{"compound": "4H-SiC", "system": "Ir_Si, at the 2b Wyckoff position with 4 C nearest neighbours, average distance 1.89 Å", "method": "DD-RSH-CAM", "distance from the Ir atom to its nearest neighbour, C (charge +1) [Å]": 1.96, "displacement of the Ir atom from the lattice site (charge +1) [Å]": 0.02, "distance from the Ir atom to its nearest neighbour, C (charge 0) [Å]": 1.99, "displacement of the Ir atom from the lattice site (charge 0) [Å]": 0.03, "distance from the Ir atom to its nearest neighbour, C (charge -1) [Å]": 2.00, "displacement of the Ir atom from the lattice site (charge -1) [Å]": 0.02}